{"compound": "gaseous Nb(NtBu)Cl2", "system": "name: (tert-butylimido)dichloroniobium", "method": "ωB97X-D3(BJ)", "zero-point energy [eV]": 3.526}
{"compound": "gaseous GeMe(OH)⁻", "system": "doublet, anion of: hydroxo(methyl)germanium", "method": "ωB97X-D3(BJ)", "zero-point energy [eV]": 1.307, "lowest harmonic vibrational frequency [cm-1]": 122, "largest harmonic wavenumber [cm-1]": 3897}
{"compound": "gaseous PMe2(OSiMe3)", "system": "name: dimethyl(trimethylsiloxy)phosphine", "method": "ωB97X-D3(BJ)", "zero-point energy [eV]": 5.235}
{"compound": "gaseous GeH3(CF3)⁺", "system": "doublet, cation of: (trifluoromethyl)germane", "method": "ωB97X-D3(BJ)", "zero-point energy [eV]": 1.002, "lowest harmonic vibrational frequency [cm-1]": 69, "largest harmonic wavenumber [cm-1]": 2283}
{"compound": "gaseous Al(nBu)Cl2⁺", "system": "doublet, cation of: butyldichloroaluminium", "method": "ωB97X-D3(BJ)", "zero-point energy [eV]": 3.379}
{"compound": "gaseous MeC≡CMe⁺", "system": "doublet, cation of: 2-butyne", "method": "ωB97X-D3(BJ)", "zero-point energy [eV]": 2.207}
{"compound": "gaseous CuF(OH)", "system": "name: fluoro(hydroxo)copper", "method": "ωB97X-D3(BJ)", "zero-point energy [eV]": 0.384}
{"compound": "gaseous Rh(CO)2(NO)", "system": "name: dicarbonyl(nitrosyl)rhodium", "method": "ωB97X-D3(BJ)", "zero-point energy [eV]": 0.621, "largest harmonic wavenumber [cm-1]": 2197}
{"compound": "gaseous SnF4(NH3)⁻", "system": "doublet, anion of: amminetetrafluorotin", "method": "ωB97X-D3(BJ)", "zero-point energy [eV]": 1.195}
{"compound": "gaseous Pt(PMe3)⁺", "system": "doublet, cation of: (trimethylphosphine)platinum", "method": "ωB97X-D3(BJ)", "zero-point energy [eV]": 3.149}
{"compound": "gaseous WF5(OSiMe3)⁻", "system": "doublet, anion of: pentafluoro(trimethylsiloxo)tungsten", "method": "ωB97X-D3(BJ)", "zero-point energy [eV]": 3.439}
{"compound": "gaseous FeCp2", "system": "name: bis(cyclopentadienyl)iron", "method": "ωB97X-D3(BJ)", "zero-point energy [eV]": 4.680}
{"compound": "gaseous Ta(NtBu)F3⁺", "system": "doublet, cation of: (tert-butylimido)trifluorotantalum", "method": "ωB97X-D3(BJ)", "zero-point energy [eV]": 3.606}
{"compound": "gaseous Ru(CO)3(PMe3)⁺", "system": "doublet, cation of: tricarbonyl(trimethylphosphine)ruthenium", "method": "ωB97X-D3(BJ)", "zero-point energy [eV]": 3.846}
{"compound": "gaseous InMe2Ph", "system": "name: dimethyl(phenyl)indium", "method": "ωB97X-D3(BJ)", "zero-point energy [eV]": 4.401}
{"compound": "gaseous HfF4(CO)⁺", "system": "doublet, in loosely held pieces, cation of: carbonyltetrafluorohafnium", "method": "ωB97X-D3(BJ)", "remark": "DFT may falsely share the charge between the ion's pieces", "zero-point energy [eV]": 0.394, "lowest harmonic vibrational frequency [cm-1]": 20, "largest harmonic wavenumber [cm-1]": 2184}
{"compound": "gaseous P(NH2)3⁺", "system": "doublet, cation of: triaminophosphine", "method": "ωB97X-D3(BJ)", "zero-point energy [eV]": 2.201}
{"compound": "gaseous SiMe3(NHSiMe3)", "system": "name: hexamethyldisilazane (HMDS)", "method": "ωB97X-D3(BJ)", "zero-point energy [eV]": 6.524}
{"compound": "gaseous Ge(NH2)⁺", "system": "singlet, cation of: amidogermanium", "method": "ωB97X-D3(BJ)", "zero-point energy [eV]": 0.662}
{"compound": "gaseous Ta(NtBu)F⁻", "system": "doublet, anion of: (tert-butylimido)fluorotantalum", "method": "ωB97X-D3(BJ)", "zero-point energy [eV]": 3.466}
{"compound": "gaseous WH5⁺", "system": "triplet, rearranged, cation of: tungsten pentahydride", "method": "ωB97X-D3(BJ)", "zero-point energy [eV]": 0.991, "lowest harmonic vibrational frequency [cm-1]": 223, "largest harmonic wavenumber [cm-1]": 3198}
{"compound": "gaseous GaMe(iBu)⁻", "system": "singlet, anion of: isobutyl(methyl)gallium", "method": "ωB97X-D3(BJ)", "zero-point energy [eV]": 4.189}
{"compound": "gaseous Se(OEt)2⁺", "system": "doublet, cation of: diethoxoselenium", "method": "ωB97X-D3(BJ)", "zero-point energy [eV]": 3.867}
{"compound": "gaseous BMe2(OCH2CF3)", "system": "name: dimethyl(2,2,2-trifluoroethoxy)borane", "method": "ωB97X-D3(BJ)", "zero-point energy [eV]": 3.456}